First-principles data

Crystal  Space group  System  Functional  Remark  Result
ThSiS  I4/mmm, no. 139  -  r²SCAN  doubtful  density of states within about 0.4 eV of the Fermi level 0.173 states/eV per atom
RbCOF$_{3}$  P2$_{1}$/c, no. 14  Cs replacing Rb (Cs$_{\mathrm{Rb}}$), 1 in 8  r²SCAN  -  lattice constant a 5.750 Å; lattice constant b 7.384 Å; lattice constant c 8.941 Å; mean distance from the doped site to its 15 nearest neighbours 3.285 Å; change in volume per atom 2.182 %
AlAgTe$_{2}$  Pm, no. 6  Cd replacing Ag (Cd$_{\mathrm{Ag}}$) (site 3 of 4), 25% Cd  GGA-PBEsol  -  density of states within about 0.4 eV of the Fermi level 0.468 states/eV per atom
Ge2Sb2SeSTe3  Cm  -  GGA-PBEsol  doubtful: the cell and its end members may not have kept one structure  energy of mixing from Ge2Sb2Se2Te3 and Ge2Sb2S2Te3 in the Cm structure -0.176 meV/atom
PbSn$_{2}$Si(010) slab  P2$_{1}$/m, no. 11  8.9 Å film  r2SCAN+SOC  -  calculated band gap 0.00 eV
Ga$_{2}$In$_{2}$Se$_{3}$Te  P3m1, no. 156  -  PBE0  -  calculated widest gap near the Fermi level 1.510 eV; calculated gap between filled and empty levels 1.510 eV
In2AlN3  P3m1  Hg substituting for Al, 1 in 4  r2SCAN+rVV10  doubtful: it includes the strain energy of another functional's geometry  substitution energy 5.74 eV
L11 PtCu  R-3m  (11-20) surface, 8.2 Å film  WC  doubtful: it includes the strain energy of another functional's geometry  surface energy 2.27 J/m²